DFT-HSE06 run on beta-Ga2O3 [C2/m], Rh on Ga's site, charge +1, spin 1/2, on the Ga site with 6 O at a mean 2.00 Å, about Cs symmetry finished: integrated spin density summed over all Ga sites = 0.00 electrons, integrated spin density summed over all O sites = 0.29 electrons, integrated spin density summed over all Rh sites = 0.70 electrons